* C4H8CuF2N2O2 (P2_1/c): r2SCAN+rVV10 net magnetization 0.00 μB per atom
* Gd4GeO8 (Pnma): DFT (r2SCAN) net magnetization 0.00 μB per atom
* Ti3Zn2Al (P4/mmm): DFT (r2SCAN) net magnetization 0.00 μB per atom
* Mn6O11F (Amm2): r2SCAN+U net magnetization 0.00 μB per atom
* Sc2Co3Ge (P6_3/mmc): DFT (r2SCAN) net magnetization 0.59 μB per atom
* CrRh6Al5 (Immm): DFT (r2SCAN) net magnetization 0.00 μB per atom
* Hf2V4Ga3N3 (C2/c): DFT (r2SCAN) net magnetization 0.00 μB per atom
* Y2AuAl3 (Cm): DFT (r2SCAN) net magnetization 0.09 μB per atom
* GdRu2CP (Cmcm): DFT (r2SCAN) net magnetization 0.00 μB per atom
* Ba2CuTeO6 (I4/mmm): r2SCAN+U net magnetization 0.00 μB per atom
* Ta2V3Co (R-3m): DFT (r2SCAN) net magnetization 0.26 μB per atom
* Cu3(SeO3)2I2 (C2/m): r2SCAN+U+rVV10 net magnetization 0.00 μB per atom
* Hf2Mn7 (C2): DFT (r2SCAN) net magnetization 0.00 μB per atom
* Yb2Zr4O11 (Cm): DFT (r2SCAN) net magnetization 0.00 μB per atom
* CrMn3Ir12 (P4/mmm): DFT (r2SCAN) net magnetization 0.24 μB per atom
* CsCuPuSe3 (Cmcm): r2SCAN+rVV10 net magnetization 0.00 μB per atom